At the r²SCAN level, tetragonal Ni₂Pd₃ (103) in P4/nmm, tetragonal shows a specific surface energy of 1.7 J/m².